DFT results

We ran HSE06 on r2SCAN geometries on an In atom (bonded to 5 O; 2.68 Å from the defect) at interstitial H (charge -1; as a hydroxyl; nearest metals Zn at 2.5 Å, In at 2.7 Å, In at 2.9 Å, In at 2.9 Å and In at 3.1 Å) in a-InZnO (In:Zn = 5:1) (remark: such values missed their lab check, which had only other elements; a learned potential made the glass; it may ionize in a larger cell; metals trap two of the electrons, and in HSE06 such forms are almost never as stable as charge +1; includes a lasting rearrangement of the glass) and found that its C_Q (e²qQ/h) of ¹¹⁵In is 337 MHz.

When cleavage through a sheet of Co on Rh sites in the (111) plane of Rh (No. 225) (Co coverage 4.0 atoms nm⁻² or 1 per 4 primitive 1×1 cells, no net cell charge, cleavage through a 2.19 Å interlayer gap, Co on the relaxed free surface after separation) is calculated with r²SCAN (remark: r2SCAN probably overstates the clean faces' magnetism), the Co Bader charge is 0.45 e, the nearest Co–Rh separation is 2.59 angstrom, the z(Co) − z(topmost host atom) is -0.06 angstrom and the μ(Co) is 2.30 Bohr magnetons.